Computed values

Task: estimate the PBE result for Zr$_3$Cu$_4$Si$_2$ in P31m, no. 157.
Answer: near-Fermi-level density of states (DOS, window half-width ≈ 0.4 eV) 0.413 states/eV per atom

Task: estimate the PBE result for a (11-20) slab of ScGaO$_3$ in R3c, no. 161 (d$_{slab}$ = 5.2 Å).
Answer: IP 6.5 eV